First-principles data

[r²SCAN+rVV10] rhombohedral HgSiF6 (space group R-3): shear modulus G = 17 GPa, Young's modulus = 44 GPa
[DFT-r2SCAN] orthorhombic LaPd3Pt2 (space group Cmmm): shear modulus G = 59 GPa, Young's modulus = 158 GPa
[DFT-r2SCAN] tetragonal Cs2UO4 (space group I4/mmm): shear modulus G = 24 GPa, Young's modulus = 62 GPa
[DFT-r2SCAN] rhombohedral Th2HgC (space group R3m): shear modulus G = 35 GPa, Young's modulus = 92 GPa